Computed values

NiRuRh2 (Pmmm) by r2SCAN meta-GGA → net moment 0.00 μB per atom
NaAmPO4 (P3m1) by r2SCAN meta-GGA → net moment 1.00 μB per atom
Cs4In3PuBr12 (No. 229) by r2SCAN+U → net moment 0.00 μB per atom
Mn12SiP3 (P1) by r2SCAN meta-GGA → net moment 0.00 μB per atom
MnPdZn2 (No. 139) by r2SCAN meta-GGA → net moment 0.00 μB per atom
VMnSb (No. 216) by r2SCAN meta-GGA → net moment 0.30 μB per atom
Cr3Ni12Cu (No. 123) by r2SCAN meta-GGA → net moment 0.28 μB per atom
Gd5CoSb2 (No. 62) by r2SCAN+rVV10 → net moment 4.85 μB per atom
La5Ag2In (No. 140) by r2SCAN meta-GGA → net moment 0.12 μB per atom
K3Sr(BO3)2 (No. 164) by r2SCAN meta-GGA → net moment 0.08 μB per atom
BaNi5Sn2 (No. 71) by r2SCAN meta-GGA → net moment 0.04 μB per atom
La2Fe3CoSi4 (No. 115) by r2SCAN meta-GGA → net moment 0.00 μB per atom
La5S8 (No. 82) by r2SCAN+rVV10 → net moment 0.08 μB per atom
HfZr3Co4 (No. 47) by r2SCAN meta-GGA → net moment 0.49 μB per atom
CrRhGeO6 (No. 102) by r2SCAN+U → net moment 0.11 μB per atom
La11Fe4Ge6 (No. 12) by r2SCAN meta-GGA → net moment 0.10 μB per atom
Na3Sc3CrSe8 (No. 166) by r2SCAN meta-GGA → net moment 0.00 μB per atom
Ni9Ga2Sn (No. 123) by r2SCAN meta-GGA → net moment 0.18 μB per atom
Sr4Pd4O11 (No. 1) by r2SCAN meta-GGA → net moment 0.00 μB per atom
TlCr2Cl6 (No. 11) by r2SCAN+U+rVV10 → net moment 0.78 μB per atom
Ra4CaU3O12 (C2/m) by r2SCAN+U → net moment 0.00 μB per atom
Rb9O2 (No. 11) by r2SCAN+rVV10 → net moment 0.03 μB per atom
CsMoP2O7 (No. 14) by r2SCAN+U → net moment 0.00 μB per atom
Li3Mn2TiS6 (No. 12) by r2SCAN meta-GGA → net moment 0.00 μB per atom
PdCrS2 (No. 194) by r2SCAN meta-GGA → net moment 0.00 μB per atom
CaAgF6 (No. 12) by r2SCAN meta-GGA → net moment 0.00 μB per atom
Ce5Sn3 (No. 193) by r2SCAN meta-GGA → net moment 1.00 μB per atom
C8H12FeK2N12 (No. 148) by r2SCAN+rVV10 → net moment 0.00 μB per atom
Y8Ge5As (I-4) by r2SCAN meta-GGA → net moment 0.03 μB per atom
Na4Sc3CrSe8 (No. 166) by r2SCAN meta-GGA → net moment 0.00 μB per atom
KNiFe(PO4)2 (No. 14) by r2SCAN+U → net moment 0.23 μB per atom
Cs3Ba2USe6 (No. 12) by r2SCAN+rVV10 → net moment 0.00 μB per atom